Computed values

InSc4AlN6 (C2/m, #12) | PET-OMAD-S (machine-learned potential) | mean atomic volume: 10.9 Å3/atom
WMo (R-3m) | WC (remark: doubtful: it includes the strain energy of another functional's geometry) | energy relative to the CsCl-type phase: 406.9 meV per atom
ordered Na0.5Li0.5Te (P6_3/mmc, #194), -1.5% (0001) biaxial strain | GGA-PBE | ΔE vs. the undeformed cell: 2.408 meV per atom | average of the two in-plane principal stresses (tension taken as positive): -0.873 GPa
Y2MgTe4 (P-6m2, #187), +2% (0001) biaxial strain | revPBE | mean atomic volume: 42.9 Å3/atom